formula & symmetry & theory & average volume per atom [Å³ per atom] \\
\hline
C12H10Br4 & P-1 & r2SCAN+rVV10 & 12.1 \\
CuCsPSe$_3$ & P2$_1$/c, #14 & r2SCAN+rVV10 & 27.8 \\